{"formula": "Bi2FeO5", "sg": "P1, #1", "xc": "r2SCAN+U+rVV10", "crystal density [g/cm^3]": 8.79, "energy above the convex hull of competing phases [meV per atom]": 43}
{"formula": "Co2Al2S5", "sg": "P-3m1, #164", "xc": "r2SCAN+rVV10", "crystal density [g/cm^3]": 3.32, "energy above the convex hull of competing phases [meV per atom]": 105, "crystal binding energy relative to isolated atoms [eV per atom]": 4.48}
{"formula": "SnN2O6", "sg": "P21/m, #11", "xc": "r2SCAN+rVV10", "cell volume per atom [Å^3/atom]": 13.7}
{"formula": "YPS4", "sg": "P21/c, #14", "xc": "r2SCAN+rVV10", "bulk modulus K [GPa]": 15}
{"formula": "ZrSbN3", "sg": "R3c, #161", "xc": "DFT-r2SCAN", "E_f [eV per atom]": -0.49}
{"formula": "BaTi5GaN2", "sg": "Cmcm, #63", "xc": "DFT-r2SCAN", "crystal density [g/cm^3]": 4.63, "energy above the convex hull of competing phases [meV per atom]": 93, "crystal binding energy relative to isolated atoms [eV per atom]": 5.25, "electronic density of states at the Fermi level N(EF) [per eV per atom]": 0.51}
{"formula": "NiGe3", "sg": "R-3m", "xc": "DFT-r2SCAN", "E_f [eV per atom]": -0.07}
{"formula": "Cr3IrS6", "sg": "R-3", "xc": "DFT-HSE06", "computed band-gap energy [eV]": 1.45}